Compound, Space group, System, Method, Remark, Result
Cd1 Pb4 S1 Te4, "R-3m, #166", -, r2SCAN+rVV10, doubtful: it includes the strain energy of another functional's geometry, heat of formation -0.5 eV atom⁻¹
Al2 Ga1 Li3 S6, "Cm, #8", -, r2SCAN0, -, volume 17 Å3/atom
ordered Fe3Ga0.5Al0.5, "P4/mmm, #123", "Pb(Al), 1 in 4", BLYP, -, density of states within about 0.4 eV of the Fermi energy 0.593 states/eV per atom; spin polarisation in the vicinity of the Fermi level -46.06 %; net spin magnetisation per cell 55.5 μ_B; maximum local spin moment 2.345 μ_B
RbCl3, R-3m, "F substituting for Cl (2-fold site), 2.08% F", r2SCAN, -, unit cell dimension a 5.393 angstrom; lattice parameter c 20.85 angstrom; average bond length at the dopant site (2 nearest neighbors) 2.029 angstrom; lattice volume change on a per-atom basis -0.486 %